First-principles data

| Compound | Symmetry | Theory | Remark | Mixing energy relative to SbGaO2S and SbGaO2Se in the P4mm structure [meV/atom] |
|---|---|---|---|---|
| Sb2Ga2O4SeS | I4mm | MACE-MPA-0 (machine-learned potential) | doubtful: the cell and its end members may not have kept one structure | 6.487 |